DFT results

We ran DFT-r2SCAN on TiPt$_8$ [I4/mmm] and found that its density of states within about 0.2 eV of the Fermi energy is 0.881 states/eV per atom.
We ran DFT-r2SCAN on Fe$_3$CoNi$_4$ [R3m] and found that its density of states within about 0.4 eV of the Fermi energy is 0.872 states/eV per atom, its spin polarization ratio near the Fermi energy is -69.27 % and its maximum local spin moment is 2.791 Bohr magnetons.
When an In-on-Cd substitution (In$_{\mathrm{Cd}}$) in Cd$_3$Zn$_4$Se$_7$ [R3] (1 in 6) is calculated with SevenNet-l3i5 (machine-learned potential), the substitution energy is 0.07 eV.
We ran optB86b-vdW on Zn$_2$OS(110) surface [I-42d] (8.7 Å film) and found that its IP is 6.03 eV.
We ran DFT-HSE06 on a neutral La antisite on the Au site (La$_{\mathrm{Au}}$) in LaAuIn$_5$ [P4/mmm] (28-atom cell, from the pure elements) (remark: doubtful: it includes the strain energy of another functional's geometry) and found that its defect formation energy is 2.67 eV.
When a Zn-on-Ge substitution (Zn$_{\mathrm{Ge}}$) (next to 1 Ge, 2 Ir and 1 Rh) in Ca$_2$IrRhGe$_4$ [Amm2] (1 in 16) is calculated with DFT-r2SCAN, the substitution energy is 0.11 eV.
We ran HISS on LaRhNiGa$_2$(100) surface [P4/nmm] (8.5 Å film) and found that its density of states within about 0.2 eV of the Fermi energy is 0.517 states/eV per atom.
When Ti$_4$Zn [I4/mmm] is calculated with WC, the density of states within about 0.4 eV of the Fermi energy is 1.278 states/eV per atom.
When a neutral Cd vacancy (site 2 of 3) in Cd3Zn5S4Se4 [P3m1] (48-atom cell) is calculated with r²SCAN+D3(BJ) (remark: doubtful: the moment doesn't fit the electron count, so bands are partly filled on this k-mesh), the calculated widest gap in the density of states around E$_F$ is 1.144 eV and the calculated gap between the highest occupied and lowest unoccupied levels is 0.000 eV.
We ran PET-OMat-S (machine-learned potential) on VW$_2$GeSi$_5$ [I4mm] and found that its cell volume per atom is 13.7 A^3/atom.
When Cs$_2$CuAgO$_2$ [Fmmm] is calculated with PBEsol+U (remark: doubtful: it includes the strain energy of another functional's geometry), the alloy formation enthalpy from the I4/mmm parent compounds CsAgO and CsCuO is -5.000 meV per atom.
We ran DFT (LDA) on Cs$_2$MoOCl$_5$(100) surface [I4mm] (10.7 Å film) and found that its magnetic moment is 0.11 μB/atom.
We ran LAK on MnBi$_2$FeO$_6$ [R-3] and found that its magnetic moment is 0.73 μB/atom.
When SrIr$_2$In$_2$(100) surface [P4/nmm] (9.0 Å film) is calculated with DFT-HSE06 (remark: doubtful: it includes the strain energy of another functional's geometry), the specific surface energy is 0.94 J/m2.
We ran r²SCAN+rVV10 on MgNiO$_3$(100) surface [Pnma] (10.2 Å film) and found that its IP is 6.58 eV.
When RhPt$_3$ [Pm-3m] is calculated with DFT-r2SCAN, the cell volume per atom is 14.9 A^3/atom.
We ran DFT-r2SCAN on Ba$_2$SrGa(110) surface [P4/mmm] (8.7 Å film) and found that its density of states within about 0.2 eV of the Fermi energy is 0.905 states/eV per atom.
When the (010) surface of Co2Pt6Ni [Fmmm] (22.5 Å film) is calculated with DFT-PBEsol, the density of states within about 0.2 eV of the Fermi energy is 0.995 states/eV per atom, the spin polarization ratio near the Fermi energy is -44.95 % and the maximum local spin moment is 2.058 Bohr magnetons.
When ZrNi$_3$Si$_2$ [P6/mmm] is calculated with PBEsol+DMFT, the maximum PM-phase persistent d-shell moment is 0.128 Bohr magnetons and the instantaneous d-shell moment (maximum over sites) is 1.000 Bohr magnetons.
When Sc$_2$RuPd(110) surface [P4/mmm] (9.1 Å film) is calculated with v2-sregTM, the calculated E$_{gap}$ is 0.00 eV.
When a sheet of Ni2Se3S [C2/m] (2 layers) is calculated with HSE06+D3(BJ), the density of states within about 0.2 eV of the Fermi energy is 0.367 states/eV per atom.
We ran DFT-r2SCAN on a neutral Sr vacancy (V$_{\mathrm{Sr}}$) in SrAg$_2$GaSn [I4mm] (25-atom cell, from the pure elements) and found that its defect formation energy is 3.56 eV.
We ran DFT-HSE06 on a neutral Sr vacancy (V$_{\mathrm{Sr}}$) (8-fold site) in Sr$_2$AlGeAs [P-1] (30-atom cell, from the pure elements) (remark: doubtful: it includes the strain energy of another functional's geometry) and found that its defect formation energy is 3.52 eV.
When Y6GaAs2Se3 [C2/m] is calculated with DFT-r2SCAN, the lattice parameter a is 18.01 Å, the lattice constant b is 4.069 Å and the cell parameter along the c axis is 8.309 Å.